According to rev-vdW-DF2//r2SCAN+rVV10, the etch step (*Ge)SiCl3 + *Ge-Cl → *Ge-*Ge + SiCl4(g), where the two that stay were already bonded before the step (SiCl4 leaving, with a neighbour's Cl; once the site has reacted with 2 HCl) on Si0.5Ge0.5(100)-(2×1), with one Cl on each dimer atom (at the Si that starts bonded to Cl at 2.03, Cl at 2.03, Cl at 2.04 and Ge at 2.43 Å, whose 2.43 Å bond breaks, 1.22 nm² cell) (remark: r2SCAN+rVV10 missed its lab check on barriers; includes the strain of a crowded layer; may include the relief of strain in an etched pit; one random arrangement of the alloy) has an Ea,rev (from adsorbed products) of 0.84 eV.